Calculated properties

1. Zr₃TiC₂Pb₂ in P3m1, No. 156: PET-MAD-S 1.6 (machine-learned potential) (remark: without LO-TO splitting) ω_max(Γ) 529 cm-1